CsRb2CuCl5 (Ibam) was studied in HSE06, where its sizes of the largest moments within atomic spheres (Cu) equals 0.69 μB.
Within r2SCAN+rVV10, Ce2AsI2 (P-3m1) is found to have a site moments (Ce) of 1.06 μB and a site moments (As) of -0.03 μB.
Sr2CuAu3Al4 (P-4m2) was studied in r2SCAN, where its density equals 7.50 g/cm³.
Within r2SCAN, W2Ir3B5 (Imm2) is found to have a formation energy of -0.38 eV per atom.
SrAgP (I4_1md) was studied in r2SCAN shifted to the HSE06 gap, where its refractive index at long wavelengths equals 3.27, its electronic permittivity equals 10.7, its refractive index at 589 nm equals 4.27, its birefringence at long wavelengths equals 0.401, its birefringence at 589 nm equals 1.696 and its onset of direct absorption at 1 per μm equals 1.00 eV.
Within r2SCAN, PdSn (P63/mmc) is found to have a colour CIELAB (L*) of 85, a colour CIELAB (a*) of -5, a colour CIELAB (b*) of 6 and a colour CIELAB (C*) of 7.
Within r2SCAN, CaCu2Ge2 (I4/mmm) is found to have an interband ε2 (3 eV) of 14 and an interband ε2 (5 eV) of 7.7.
Y3Co2In3 (C2/m) was studied in r2SCAN, where its electrons per atom (filled shells, Y 4d) equals 2.1, its band centre from the Fermi level (filled shells, Y 4d) equals -2.02 eV, its electrons per atom (filled shells, Co 3d) equals 7.8, its band centre from the Fermi level (filled shells, Co 3d) equals -2.29 eV, its electrons per atom (filled shells, In 5s) equals 1.2 and its band centre from the Fermi level (filled shells, In 5s) equals -6.01 eV.
Within r2SCAN, Ca2NiIr3Sn4 (P-4m2) is found to have a mean Bader basin volume (Ca) of 14.4 Å³, a mean Bader basin volume (Ni) of 16.7 Å³, a mean Bader basin volume (Ir) of 27.7 Å³ and a mean Bader basin volume (Sn) of 20.9 Å³.
Within r2SCAN, Na3Fe2Se4 (Pnma) is found to have a nearest neighbours (Fe–Se) of 2.40 Å and a nearest neighbours (Na–Se) of 2.93 Å.
Within r2SCAN+rVV10, C6H12N2O4 (P2_1) is found to have an energy above hull of 123 meV/atom, a cohesive energy of 4.48 eV/atom and a density of 1.50 g/cm³.
AuSnTe (Pca2_1) was studied in r2SCAN+rVV10, where its colour CIELAB (L*) equals 80, its colour CIELAB (a*) equals 2, its colour CIELAB (b*) equals -1 and its colour CIELAB (C*) equals 2.
Au2ZnSn2 (P2_1/m) was studied in r2SCAN, where its interband ε2 (3 eV) equals 9.8 and its interband ε2 (5 eV) equals 4.1.
Within r2SCAN, Sn4SbAs5 (I4/mmm) is found to have a resistivity times mean free path along worst axis of 10.7 ×10⁻¹⁶ Ω m².
Within r2SCAN+rVV10, GaSnON (Pca21) is found to have an electrons per atom (filled shells, Ga 4s) of 0.7, a band centre from the valence band top (filled shells, Ga 4s) of -7.74 eV, an electrons per atom (filled shells, Ga 4p) of 0.9, a band centre from the valence band top (filled shells, Ga 4p) of -4.28 eV, an electrons per atom (filled shells, Sn 5s) of 1.5 and a band centre from the valence band top (filled shells, Sn 5s) of -4.77 eV.
VRh8 (I4/mmm) was studied in r2SCAN, where its reflectance (450 nm) equals 77 %, its reflectance (550 nm) equals 79 %, its reflectance (633 nm) equals 80 % and its reflectance (650 nm) equals 80 %.